When a (10-10) film of Fe3Ga (about 13 Å thick, with Ti for the outermost Fe) is calculated with PBEsol (remark: doubtful), the ⟨dNN⟩ is 2.436 Å, the thickness between the outermost atoms is 11.75 Å and the nearest-neighbour distance from a substitution site to the rest of the slab is 2.401 Å.

We ran r2SCAN on the (10-10) surface of LaAg3Zn2 (P63/mmc) (11.8 Å film) and found that its ⟨dNN⟩ is 2.734 Å, its z_max − z_min of the slab's atomic positions is 10.43 Å and its minimum atomic pair distance r_min is 2.590 Å.